orthorhombic Ca$_{2}$OSe (space group Pmmn) | r2SCAN for the defects, against the other code's G0W0 band edges | p-type Fermi-level pinning energy relative to the G₀W₀ valence band maximum 0.33 eV | n-type dopability limit E$_{C}$ − E$_{F}$ (E$_{C}$ from one-shot GW) -0.54 eV
tetragonal Ir$_{2}$CsGe$_{2}$ (space group I4/mmm) | r2SCAN | formation energy from the elements -0.3 eV/atom
HfNi4Zn (space group F-43m) | r2SCAN, from the Fermi surface | average unscreened plasma frequency 3.52 eV
tetragonal V$_{3}$Mg$_{4}$AgO$_{12}$ (space group I$\bar{4}$2d) | HSE06 | theoretical E$_{g}$^dir 3.94 eV | theoretical energy gap including spin-orbit interaction 3.71 eV
high-pressure delta-vanadium pentoxide | r2SCAN+U+rVV10 | calculated density 4.29 g/cm3 | energy relative to competing phases 25 meV atom⁻¹; vs observed: V2O5 (rhombic, Pmmn): density 3.357 g/cm³ (291 K)
MoSi2P4 (space group R3m) | r2SCAN | atomic volume 19 Å^3/atom
Ga2(SeO4)3 (space group R-3) | HSE06 | theoretical E$_{g}$^dir 4.96 eV | theoretical energy gap including spin-orbit interaction 4.97 eV | calculated density 4.02 g/cm3 | energy relative to competing phases -14 meV atom⁻¹; vs observed: density 4.1 g/cm³ (rhombohedral, powder)
hexagonal Ti$_{36}$CaSi$_{17}$N$_{18}$ (space group P$\bar{6}$m2) | r2SCAN | bulk modulus 184 GPa